First-principles data

Cd5HgO6 (C2/m, no. 12) / r2SCAN+D4 (remark: doubtful: it includes the strain energy of another functional's geometry) / energy of mixing from HgO and CdO in the C2/c structure 24.60 meV/atom
Cd2HgO3 (Cc, no. 9) / rev-vdW-DF2 / energy of mixing from HgO and CdO in the C2/c structure 22.42 meV/atom